Simulation summary

GdZnAlGe2 (space group P3m1) | r2SCAN+rVV10 | formation energy per atom -0.51 eV/atom
CuCeGe2 (space group Cmcm, no. 63), (131) face | r²SCAN | r2SCAN-calculated adsorption energy E_ads for H2O -0.80 eV | r2SCAN-calculated adsorption energy E_ads for NH3 -0.91 eV | E_ads(H2O) − E_ads(NH3) (r2SCAN) 0.104 eV
Ti5Si4 (space group Pnma), (010) surface | BEEF-vdW, on RPBE's structures | CO adsorption energy (BEEF-vdW) -1.54 eV
InCa2 (space group Pnma, no. 62), (010) face | r²SCAN | work function φ 3.21 eV
Bi7Ca12Ge12SbO48 (space group R3, no. 146), no spin | r2SCANh | theoretical smallest direct gap 3.73 eV | mass density 5.69 g/cm3
orthorhombic silicon diselenide, element: Se | r2SCAN+D4 | surface V_Se formation energy 2.55 eV
Ta3O6N (space group C2/m, no. 12) | r2SCAN+rVV10 | theoretical bandgap 0.00 eV
magnesium zirconate (space group R3c, no. 161) | r²SCAN | cell volume per atom 11.5 Å³ per atom